Computed values

olivine-type NaLuSiO4 (temp. 600 K) was studied in r2SCAN meta-GGA, where its median MFP of heat-carrying phonons equals 20 nm, its thermal-conductivity-weighted median phonon group velocity equals 2.9 km/s and its median lifetime of heat-carrying phonons equals 6.5 ps.
Within r2SCAN with spin–orbit coupling, electrons in the conduction band of Ba2CaS3 (P-3m1) is found to have a Seebeck coefficient S at T = 900 K and doping concentration 1e+18 cm⁻³ of -646 uV/K, a Seebeck coefficient S at T = 900 K and doping concentration 1e+19 cm⁻³ of -448 uV/K, a Seebeck coefficient S at T = 900 K and doping concentration 1e+20 cm⁻³ of -254 uV/K and a Seebeck coefficient S at T = 900 K and doping concentration 1e+21 cm⁻³ of -89 uV/K.
Y2Ag2Se3S (Cm) was studied in r2SCAN meta-GGA, where its second-order elastic constant C46 equals -1.2 GPa.
BiMg2ScO6 (R3) was studied in r2SCAN meta-GGA, where its cv at 298 K equals 0.478 J/(g K).
Measurements on BaAl2Si2O8 (P21/c) find a refractive index of 1.5824 (paracelsian, at 589 nm). Measurements on BaAl2Si2O8 (celsian, C2/c) find a size of the birefringence of 0.01 (at 589 nm). BaAl2Si2O8 (P21/c) was studied in HSE06 hybrid DFT, where its optical dielectric constant equals 2.46, its refractive index equals 1.57, its n_max − n_min equals 0.016, its normal-incidence reflectivity from ε∞ equals 0.049 and its optical polarizability equals 14.6 Å³ per formula unit.
CaTi4(PO4)6 (R-3) was studied in r2SCAN meta-GGA, where its averaged Ca self-IFC equals 88 N/m, its averaged Ti self-IFC equals 396 N/m, its averaged P self-IFC equals 980 N/m and its averaged O self-IFC equals 351 N/m.
Within r2SCAN with spin–orbit coupling, AgCuAl2Se4 (I-42m) (remark: The undoped crystal's own electrons and holes change the coefficient by 10 μV/K or more up to 10¹⁸ per cm³ at 900 K, and the second set's often at heavier doping and lower temperature too. Those values hang on the gap, and on giving electrons and holes the same relaxation time. r2SCAN usually makes a gap too narrow. HSE06 gives these bands a gap of 1.68 eV) is found to have a thermoelectric power of the undoped crystal at 600 K with density-of-states scattering of -884 uV/K and a thermoelectric power of the undoped crystal at 900 K with density-of-states scattering of -575 uV/K.
Within r2SCAN meta-GGA, Zn2TiO4 (Fd-3m) (temp. 300 K) is found to have a cubic anharmonic force as a percentage of the harmonic force at classical thermal displacements of 17, a percent 4-phonon contribution to τ⁻¹ of heat-carrying phonons of 9 and a percentage of lattice thermal conductivity from wave-like tunnelling of 8.
CsMnP (P4/nmm) (temp. 600 K) was studied in r2SCAN+rVV10, where its median MFP of heat-carrying phonons equals 16 nm, its thermal-conductivity-weighted median phonon group velocity equals 1.7 km/s and its median lifetime of heat-carrying phonons equals 8.1 ps.
IrSbS (Pca21) was studied in r2SCAN with spin–orbit coupling (remark: The undoped crystal's own electrons and holes change the coefficient by 10 μV/K or more up to 10¹⁸ per cm³ at 900 K, and the second set's often at heavier doping and lower temperature too. Those values hang on the gap, and on giving electrons and holes the same relaxation time. r2SCAN usually makes a gap too narrow. HSE06 gives these bands a gap of 1.79 eV), where its intrinsic a-axis conductivity per unit relaxation time (σa/τ) at T = 900 K equals 0.0038 ×10¹⁸ per Ω m s, its b-axis electrical conductivity per relaxation time σ/τ of the undoped material at 900 K equals 0.0040 ×10¹⁸ per Ω m s and its intrinsic σ/τ along c at 900 K equals 0.0038 ×10¹⁸ per Ω m s.
Within r2SCAN meta-GGA, ZrNiP2 (P4/nmm) is found to have a λep of 0.33, a relative contribution of the three lowest phonon branches to λ of 26 %, a critical temperature for superconductivity of 0.00 K, a Tc (anisotropic) of 0.11 K, a phonon-enhanced Sommerfeld coefficient of 2.9 mJ/(K² mol of formula units) and a DOS at EF summed over both spin channels of 0.24 per eV per atom.
Within r2SCAN+rVV10, PS2F (Pnna) (at 300 K) is found to have a 50% quantile of the κL-weighted phonon frequency distribution for a 100 nm grain size of 110 cm-1 and a 90% quantile of the κL-weighted phonon frequency distribution for a 100 nm grain size of 357 cm-1.
Y7CoI12 (R-3) was studied in r2SCAN+rVV10 and r2SCAN, where its band center of the strongest IR absorption equals 257 cm-1, its maximum IR mode intensity equals 930 km/mol, its total infrared intensity equals 3162 km/mol and its highest longitudinal-optic (LO) polar mode frequency equals 269 cm-1.
SrPO3F (P21/c) (at 300 K) was studied in r2SCAN meta-GGA, where its median MFP of heat-carrying phonons equals 11 nm, its thermal-conductivity-weighted median phonon group velocity equals 2.4 km/s and its median lifetime of heat-carrying phonons equals 4.0 ps.
Ba2SiO2S2 (P21/m) was studied in r2SCAN meta-GGA, where its vib. free energy (50 K) equals 51 meV atom⁻¹, its vib. free energy (100 K) equals 48 meV atom⁻¹, its vib. free energy (200 K) equals 32 meV atom⁻¹, its vib. free energy (298 K) equals 6 meV atom⁻¹, its vib. free energy (600 K) equals -110 meV atom⁻¹ and its vib. free energy (1000 K) equals -321 meV atom⁻¹.
Within r2SCAN+rVV10, TlF (Pbcm) is found to have a vib. free energy (50 K) of 20 meV atom⁻¹, a vib. free energy (100 K) of 12 meV atom⁻¹, a vib. free energy (200 K) of -18 meV atom⁻¹, a vib. free energy (298 K) of -60 meV atom⁻¹, a vib. free energy (600 K) of -231 meV atom⁻¹ and a vib. free energy (1000 K) of -518 meV atom⁻¹.